DFT results

HSE06 predicts that a Si dangling bond (backed by two N and one O) with added S near the interface of SiO2 on Si3N4 (0.7 Å deep in a-Si3N4, measured from interface 2) (remark: one site in one model; one charge is only metastable; a lower structure may be missing; the passivant also bonds to other atoms; a nearby site is lower; a lower state of another sort isn't counted; this method missed its lab check) has a transition level above valence band of amorphous Si3N4 (+1/0) of -0.04 eV.